The point defect Sb_{As} (next to 1 As) in orthorhombic AlAs2In in Amm2, no. 38 (1 out of 18) was studied in GGA-PBEsol, where its unit-cell edge length a equals 15.69 Å, its lattice constant b equals 5.332 Å, its lattice constant c equals 5.968 Å, its average nearest-neighbor distance at the doped site equals 2.724 Å and its ΔV_atom/V_atom equals 1.497 %. tetragonal Ca11Sr in P4/mmm, no. 123 was studied in r²SCAN, where its unit-cell edge length a equals 5.631 Å and its lattice constant c equals 16.78 Å. Within HSE, Sb substituting for Lu in fergusonite LuNbO4 in C2/c (12.5% Sb) is found to have a unit-cell edge length a of 6.974 Å, a lattice constant b of 10.89 Å, a lattice constant c of 5.029 Å, a ⟨d_NN⟩ (dopant site, 8-fold coordination) of 2.405 Å and a ΔV_atom/V_atom of 0.800 %. Within r²SCAN, the point defect Zr_{Sc} in tetragonal LaSc2Zn in P4/mmm, no. 123 (1 out of 16) is found to have a unit-cell edge length a of 3.376 Å, a lattice constant c of 8.642 Å, a ⟨d_NN⟩ (dopant site, 13-fold coordination) of 3.258 Å and a ΔV_atom/V_atom of -0.432 %. Within GGA-PBEsol, the point defect Gd_{Y} in α-C2Y (1 out of 8) is found to have a unit-cell edge length a of 3.628 Å, a lattice constant c of 6.162 Å, a ⟨d_NN⟩ (dopant site, 10-fold coordination) of 2.616 Å and a ΔV_atom/V_atom of 0.457 %. Within HSE, orthorhombic LiMnO2 in Fddd, no. 70 is found to have a unit-cell edge length a of 7.925 Å, a lattice constant b of 7.957 Å and a lattice constant c of 9.341 Å. Within r²SCAN+rVV10, Nb substituting for Ta in HfZrTaS6 in P3m1 (1 in 4) is found to have a unit-cell edge length a of 3.561 Å, a lattice constant c of 17.65 Å, a ⟨d_NN⟩ (dopant site, 6-fold coordination) of 2.526 Å and a ΔV_atom/V_atom of 0.184 %. Mg substituting for Sn (next to 1 Ge and 3 Si) in SnGeSi4 in P3m1 (1 in 6) was studied in r²SCAN, where its unit-cell edge length a equals 3.970 Å, its lattice constant c equals 19.92 Å, its ⟨d_NN⟩ (dopant site, 4-fold coordination) equals 2.536 Å and its ΔV_atom/V_atom equals -0.485 %. The point defect Mg_{Rh} (12-fold site) in hexagonal Al5Rh2 in P6_3/mmc, no. 194 (1 out of 8) was studied in r²SCAN, where its unit-cell edge length a equals 7.930 Å, its lattice constant c equals 7.901 Å, its ⟨d_NN⟩ (dopant site, 12-fold coordination) equals 2.766 Å and its ΔV_atom/V_atom equals 2.043 %. Within r²SCAN, the point defect As_{Sn} in antiperovskite CCo3Sn (1 out of 7) is found to have a unit-cell edge length a of 3.818 Å, a ⟨d_NN⟩ (dopant site, 12-fold coordination) of 2.663 Å and a ΔV_atom/V_atom of -0.500 %. SrAuN in P4/nmm was studied in r²SCAN, where its unit-cell edge length a equals 3.773 Å, its lattice constant c equals 8.037 Å, its crystal density equals 8.666 g/cm3, its mean nearest-neighbour (NN) spacing equals 2.208 Å and its average distance between each Au atom and its closest neighbour equals 2.038 Å. Within r²SCAN, the point defect Hf_{Nb} (3-fold site) in hexagonal C2GaNb3 in P6_3/mmc, no. 194 (1 out of 24) is found to have a unit-cell edge length a of 3.132 Å, a lattice constant c of 18.94 Å, a ⟨d_NN⟩ (dopant site, 3-fold coordination) of 2.221 Å and a ΔV_atom/V_atom of 0.506 %.